| Formula | Case | Theory | Remark | Result |
|---|---|---|---|---|
| Ga–P bond cleavage in Ga(OH)2(H2O)-PH2 (a cluster model of GaP) by H3PO4 in aqueous solution | 1 further explicit water, etchant at 1 mol/L, a path on which the metal first binds the new group | ωB97M-V/SMD//B3LYP-D4 | this method missed its lab check; in ωB97M-V/SMD it lies below a neighboring minimum, so is no barrier from that side; includes the metal's uptake of water; the metal may hold too few waters | free energy of the third transition state (Ga-P bond breaking) with respect to the isolated reactants at 25 °C -30.0 kJ/mol |
| the aqueous cleavage of the Si-O bond of Si(OSiH3)F2-OSiH3 (a cluster model of SiO2) by HF | 2 further explicit waters, etchant at 1 mol/L, associative path | PBE0-D3(BJ)/SMD//B3LYP-D4 | this method missed its lab check | free energy of the third transition state (Si-O bond breaking) with respect to the isolated reactants at 25 °C 45.8 kJ/mol; free energy of the product complex with respect to the isolated reactants at 25 °C 34.0 kJ/mol |
| Ti-O cleavage reaction in the wet etch of Ti silicate by aqueous HF2⁻ (model cluster TiF3-OSi(OH)3) | 3 further explicit waters, etchant at 1 mol/L, a path on which the metal first binds the new group | r2SCAN-D4/SMD//B3LYP-D4 | this method missed its lab check; in ωB97M-V/SMD it lies below a neighboring minimum, so is no barrier from that side; includes the metal's uptake of water; the metal may hold too few waters; forms with a further bridge, which can be much lower, were left out | Gibbs free energy of TS3 (H transfer) relative to the separated reactants at 25 °C -99.9 kJ/mol |
| the aqueous cleavage of the Si-N bond of SiF3-NHSiH3 (a cluster model of silicon nitride) by water | 6 further explicit waters, in pure water, associative path | PBE0-D3(BJ)/SMD//B3LYP-D4 | this method missed its lab check; no saddle was found, so a constrained structure stands in for it | free energy of the third transition state (Si-N bond breaking) with respect to the isolated reactants at 25 °C -7.0 kJ/mol |